Calculated properties

Compound & Case & Method & Remark & Leaving-group distance d(Hf–O_lg) at the attacked Hf [angstrom] & Internuclear distance r between the attacked hafnium and the sulfur of the attacking molecule [angstrom] & Separation of the migrating hydrogen from the molecule-derived sulfur [angstrom] & Distance of the transferred hydrogen atom from the leaving oxygen atom [angstrom] \\
\hline
a-HfO2 & reaction Hf-O + H2S → Hf-SH + H-O of one molecule with one Hf-O bond, at one 2.12 Å bond picked for a low transition state, with the attacked Hf bonded to 7 O, and the leaving O to 3 Hf at angles of 103° and 141° to the bond, with the molecule beside it, before it reacts & r²SCAN+rVV10 & a learned potential made the glass; other bonds change too & 2.19 & 2.66 & 1.37 & 3.95 \\